DFT results

[optB86b-vdW on r²SCAN geometries] AlTi₂C in P6₃/mmc, Ir at the Ti position (Ir_Ti) (remark: not checked against measurements): solution energy of Ir relative to bulk Ir and bulk Ti = 1.15 eV
[r²SCAN+rVV10] clean (110) surface of AlAs, reaction Mg (adatom) + Al (top layer) → Mg (top layer) + Al (adatom) (incorporation of an adatom), in-plane supercell area 1.36 nm²: average Mg adatom–substrate bond length = 2.76 Å, mean bond length ⟨d(Mg–host)⟩ for Mg in the first surface layer = 2.57 Å
[rev-vdW-DF2//r²SCAN+rVV10] SnF₄(s) in I4/mmm, etch reaction SnF4(s) + 4 C2H6(g) → Sn(C2H5)4(g) + 4 HF(g) (remark: only r2SCAN+rVV10 has a lab check's verdict): total reaction energy per atom removed = 4.60 eV
[r²SCAN] TiO₂ in I4₁/amd, anatase, [110] tension, other stress components zero (remark: past the first instability in r2SCAN): ε_trans (⊥ load, ⊥ [001]) at ε_axial = +7.5% = -2.9 %, ε_trans (⊥ load, ⊥ [001]) at ε_axial = +10% = -3.8 %, ε_trans (⊥ load, ⊥ [001]) at ε_axial = +12.5% = -4.6 %, ε_trans (⊥ load, ⊥ [001]) at ε_axial = +15% = -5.3 %, ε_trans (⊥ load, ⊥ [001]) at ε_axial = +17.5% = -5.9 %, ε_trans (⊥ load, ⊥ [001]) at ε_axial = +20% = -6.5 %